Computed values

Compound	Case	Theory	Static permittivity perpendicular to c (at fixed strain)	Static permittivity along c (at fixed strain)
Mg-Hf co-doped wurtzite AlN with 8.33% Mg and 8.33% Hf on the cation sites	0 GPa, Al40Mg4Hf4N48 quasirandom supercell, single configuration	r²SCAN	8.34	10.79
hexagonal wurtzite Al0.67Sc0.33N having Mg on 6.25% of its cation sites and compensating vacancies on 2.08% of its N sites	0 GPa, Al29Sc16Mg3N47 quasirandom supercell, single configuration	LDA	10.02	14.45